crystal & symmetry & system & functional & result & observed \\
\hline
EuGeN$_2$ & #156 & ε_[1-100] = -1.2%, uniaxial & GGA-PBEsol & unit-cell parameter a 3.444 angstrom; lattice parameter c 5.913 angstrom; crystal density 6.851 g/cm3; nearest-neighbor distance averaged over all atoms 1.980 angstrom; min. N–1NN distance 1.808 angstrom; longest center-to-vertex distance in the N coordination polyhedron 2.084 angstrom & - \\
RbMg4ScAs4 & P2/m & - & GGA-PBEsol & unit-cell parameter a 7.058 angstrom; length of lattice vector b 4.322 angstrom; lattice parameter c 7.648 angstrom; crystal density 3.753 g/cm3; nearest-neighbor distance averaged over all atoms 2.686 angstrom; β (conventional cell) 90.58 deg & - \\
GeTe & #62 & - & GGA-PBE & unit-cell parameter a 12.13 angstrom; length of lattice vector b 4.239 angstrom; lattice parameter c 4.311 angstrom; crystal density 6.000 g/cm3; nearest-neighbor distance averaged over all atoms 2.889 angstrom & GeTe (rhombohedral, low-temperature, R3m): density = 6.29 g/cm³ (x-ray density) \\
ZrBr4 & P2/c & +1.5% biaxial strain in the (001) plane & r²SCAN+D3(BJ) & unit-cell parameter a 6.802 angstrom; length of lattice vector b 7.920 angstrom; lattice parameter c 6.550 angstrom; crystal density 4.103 g/cm3; nearest-neighbor distance averaged over all atoms 2.550 angstrom; min. Br–1NN distance 2.480 angstrom & unstrained ZrBr4 (Pa-3): density = 3.98 g/cm³ \\
Y$_2$HfTiO$_7$ & #8 & - & r²SCAN & unit-cell parameter a 25.73 angstrom; length of lattice vector b 3.734 angstrom; lattice parameter c 5.786 angstrom; crystal density 6.180 g/cm3; nearest-neighbor distance averaged over all atoms 1.985 angstrom; β (conventional cell) 93.70 deg & - \\
Na$_3$Li$_4$VO$_6$ & #146 & - & PBE+U & unit-cell parameter a 5.670 angstrom; lattice parameter c 17.13 angstrom & - \\
RhAl & #156 & - & GGA-PBE & unit-cell parameter a 2.843 angstrom; lattice parameter c 8.417 angstrom; crystal density 7.324 g/cm3; nearest-neighbor distance averaged over all atoms 2.497 angstrom; shortest interatomic distance involving Rh 2.497 angstrom & RhAl (Pm-3m): density = 8.1 g/cm³ (X-ray) \\
Cr$_5$BSi$_3$ & #193 & - & GGA-PBE & unit-cell parameter a 7.005 angstrom; lattice parameter c 4.707 angstrom & a = 7.06, c = 4.73 Å (Mn5Si3 type (D88)) \\